Cu4 Ga4 Y3 (Immm) | PET-MAD-S 1.6 (machine-learned potential) | elastic Debye temperature: 335.4 K
ordered Ag2Te0.5Se0.5S2 (Cm) | PET-OMat-S (machine-learned potential) | elastic Debye temperature: 203.4 K
ordered Mg0.25Hg0.25Zn0.5Se0.25S0.75 (Cm) | DFT-HSE06 | elastic Debye temperature: 260.8 K
B2 Pt5 (C2/c) | DFT-PBEsol | elastic Debye temperature: 206.3 K
As4 Bi1 Sb3 Sc4 Y4 (R3m) | DFT-PBEsol | elastic Debye temperature: 304.6 K
ordered Ca3Sn0.75Si0.25O (P4/mmm) | MACE-MPA-0 (machine-learned potential) | elastic Debye temperature: 417.5 K
Cd3 S1 Se1 Te4 Zn3 (Cm) | MACE-MPA-0 (machine-learned potential) | elastic Debye temperature: 185.6 K
O1 Pd1 Sc3 (Cmcm) | DFT-PBEsol | elastic Debye temperature: 406.7 K
Cd3 Pb1 S4 (Cm) | DFT-r2SCAN | elastic Debye temperature: 168.2 K
Ni9Hf4Ti5 (P31m) | MACE-MPA-0 (machine-learned potential) | elastic Debye temperature: 245.6 K
La1 N2 O1 Ta1 (Pbcm) | DFT-PBEsol | elastic Debye temperature: 463.4 K
Cd2 Pb1 Rb4 Sn1 (Amm2) | DFT-r2SCAN | elastic Debye temperature: 119.3 K
C1 Si4 Sn1 (Imm2) | PET-MAD-S 1.6 (machine-learned potential) | elastic Debye temperature: 499.5 K
C4 Ti2 V3 (C2/m) | DFT-PBEsol | elastic Debye temperature: 832.4 K
ordered Sn0.6Si0.4 (Imma) | PET-OMAD-S (machine-learned potential) | elastic Debye temperature: 229.6 K
ordered ZnSe0.5Te0.125S0.375 (R3m) | Stillinger-Weber (force field) | elastic Debye temperature: 306.3 K
Cu1 In4 Li1 P2 S4 (Pmn2_1) | PET-OMat-S (machine-learned potential) | elastic Debye temperature: 278.7 K
Ni1 O4 Zn3 (Cmmm) | MACE-MPA-0 (machine-learned potential) (remark: not the ground state) | elastic Debye temperature: 525.9 K
SrAu3 (R-3m) | DFT-PBEsol | elastic Debye temperature: 156.4 K
Co1 Cu4 S7 Si2 (C2) | DFT-PBEsol (remark: not the ground state) | elastic Debye temperature: 396.8 K
ordered RhAs0.5Sb0.5 (P2_1/c) | DFT-PBEsol | elastic Debye temperature: 321.7 K
YPtAg (Cmcm) | DFT-PBEsol | elastic Debye temperature: 231.6 K
Ag1 Au1 Ni2 Sn4 (C2/m) | DFT-PBEsol | elastic Debye temperature: 252.5 K
Bi3 Cs3 S3 Se1 Te2 (Cm) | DFT-HSE06 | elastic Debye temperature: 171.8 K